Simulation summary

When the Ca2TaMoO6(011) surface (P21/c, No. 14) is calculated with r2SCAN+U+rVV10, the surface energy σ is 1.8 J/m^2.
When AcSBr (P21/c) is calculated with G0W0 from r2SCAN, before the exciton, the calculated QP gap E_g (G₀W₀, no e–h interaction) is 4.97 eV.